Calculated properties

gas-phase electron-impact dissociative ionization e + OAc → CO<sub>2</sub>⁺ + CH<sub>3</sub> + 2e, parent molecule: the neutral radical of the acetato ligand by PBE0-D3(BJ)//ωB97X-D3(BJ) (remark: not checked against measurements) → thermochemical threshold energy at 0 K 13.19 eV
amorphous Si3N4 with 4.3 NH2 and 4.3 NH per nm², bis(ethylcyclopentadienyl)ruthenium adsorbed on a full inhibitor layer of dichlorodimethylsilane (bound by SiMe2Cl2 + H* → SiC2H6Cl* + HCl; 2.6 per nm²), less one molecule per cell,, 1.16 nm² cell by transition-state theory on HSE06-D3(BJ)//r2SCAN+rVV10 (remark: not checked against measurements; one patch of a glass that a learned potential made; the slab has a lower form; with estimated vibrations) → Arrhenius activation energy of molecular desorption (250 °C) 0.90 eV, log10 of the rate constant of molecular desorption in s⁻¹ (150 °C) 7.5, log10 of the rate constant of molecular desorption in s⁻¹ (250 °C) 9.6, log10 of the rate constant of molecular desorption in s⁻¹ (350 °C) 11.0
interstitial H in non-crystalline In-Ga oxide of metal ratio In:Ga = 3:1, charge -1, as a hydroxyl whose O is bonded to In at 2.18 Å, In at 2.23 Å, In at 2.30 Å, with the next O 1.68 Å from H by DFT (r2SCAN) (remark: a learned potential made the glass; this method's wavenumbers just missed their lab check) → harmonic O-H stretch wavenumber 3110 cm-1, O-H bond length 0.994 Å, Bader charge of H 0.61 e
interstitial H in amorphous In-Ga-Zn-O with an In:Ga:Zn atomic ratio of 1:4:1, 174-atom sample no. 1, Fermi level at the conduction band minimum, against ½H2 by HISS (remark: a learned potential made the glass; the activation energy is too high, to judge by measurements) → lowest formation energy plus long-range migration barrier (charge +1) 1.15 eV
a-InGaZnO<sub>4</sub>, H atom (of a hydroxyl; nearest O at 0.969 and 2.18 Å; its O has Ga at 1.95 Å (which has 4 O), In at 2.24 Å (6 O), In at 2.57 Å (5 O)) at interstitial H (charge +1; as a hydroxyl; nearest metals Ga at 2.5 Å, In at 2.6 Å, In at 2.8 Å, Zn at 2.8 Å and Ga at 2.8 Å) by LAK on r2SCAN geometries (remark: such values missed their lab check, which had only other elements; a learned potential made the glass) → quadrupole coupling C_Q of ²H 0.289 MHz, field-gradient asymmetry η 0.03
Si-terminated PtSi(011) slab with Al substituted at one Si site 1.9 Å below the surface, axes b < a < c by rev-vdW-DF2 (remark: this method missed its lab check on pure metals) → substitution energy (Al taken from solid Al, Si returned to solid Si) -0.57 eV, segregation energy (from the like site 5.1 Å deep, negative if this site is favored) 0.27 eV
the reaction CH3N* → CH2N* + H* on Mo(321) by r2SCAN+rVV10//rev-vdW-DF2 (remark: not checked against measurements) → reaction energy (each species adsorbed separately) -0.70 eV
lone platinum atom on a free-standing one-layer 1T-PtS<sub>2</sub> membrane with two S vacancies, one in each face and as near each other as possible, where it lands, in a periodic sheet of 46 atoms by r2SCAN+rVV10 → highest filled level relative to the vacuum (on the atom's side) -5.97 eV, lowest empty level relative to the vacuum (on the atom's side) -4.96 eV
SiCl<sub>4</sub> adsorbate on a hydroxylated TiO<sub>2</sub>(001) anatase surface with a terminal OH coverage of 4.7 per nm², coverage 0.78 per nm², intact by RPA+rSE@PBEsol//r2SCAN+rVV10 (remark: not checked against measurements; probably bound too strongly, as single excitations are large; the real surface's reconstruction is left out) → adsorption energy (negative if bound) -1.18 eV
wurtzite GaN with 16.7% Sc on the cation sublattice, the Sc atoms filling neighboring basal planes in turn, stress-free, Ga40Sc8N48 cell by r2SCAN+rVV10 (remark: not checked against measurements) → longitudinal sound speed along c at open circuit 7.85 km/s
amorphous HfO<sub>2</sub> film surface with an areal OH density of 6.7/nm², HfCl4 adsorbed on a full inhibitor layer of 2,2,6,6-tetramethyl-3,5-heptanedione (enol) (bound by Hthd + OH* → C11H19O2* + H2O; 1.7 per nm²), 1.19 nm² cell, gas at 10 Pa by transition-state theory on HSE06-D3(BJ)//r2SCAN+rVV10 (remark: not checked against measurements; one patch of a glass that a learned potential made; with estimated vibrations) → log10 of the equilibrium fractional coverage by the intact molecule, ignoring reactions (250 °C) -7.7
initially bare Cu(111), after adsorbing 9.1 H per nm², 0.66 nm² cell by r2SCAN+rVV10 → mean Bader charge (added H bonded to 3 Cu, in an hcp hollow) -0.29 e, mean H-Cu bond length (added H bonded to 3 Cu, in an hcp hollow) 1.721 Å